Simulation summary

Compound  Space group  Functional  K0 [GPa]
YAgSe2  C2/m  r²SCAN  46